Calculated properties

With DFT (PBEsol), we obtain for the (100) facet of tetragonal As2MgO6 (space group P4_2/mnm, tetragonal) (8.9 Å film) a surface formation energy of 0.65 J/m².
With DFT (PBEsol), we obtain for the (110) facet of monoclinic MoSi6W2 (space group C2/m, monoclinic) (8.5 Å film) (remark: doubtful: it includes the strain energy of another functional's geometry) a surface formation energy of 2.66 J/m².
With MEAM (force field), we obtain for the (001) facet of rock-salt CTi (17.2 Å film) a surface formation energy of 2.97 J/m². Experimentally, CTi (Fm-3m) has a mean surface energy of 1.19 J/m² (polycrystal).
With DFT (PBE), we obtain for the (11-20) facet of trigonal AgAu3In (space group P3m1, trigonal) (6.9 Å film) a surface formation energy of 0.65 J/m².
With MACE-MPA-0 (machine-learned potential), we obtain for the (100) facet of orthorhombic Ni3Sn (space group Pmmn, orthorhombic) (6.3 Å film) a surface formation energy of 1.49 J/m².
Calculations on the (11-20) facet of WC-type MoP (9.7 Å film) with PET-MAD-S 1.6 (machine-learned potential) yield a surface formation energy of 2.54 J/m².
With DFT (r2SCAN), we obtain for the (101) facet of tetragonal H2Ti (12.7 Å film) (remark: doubtful: it includes the strain energy of another functional's geometry) a surface formation energy of 1.36 J/m².
Calculations on the (110) surface of NbP (space group I41md) (4.7 Å film) with WC (remark: doubtful: it includes the strain energy of another functional's geometry) yield a surface formation energy of 2.30 J/m².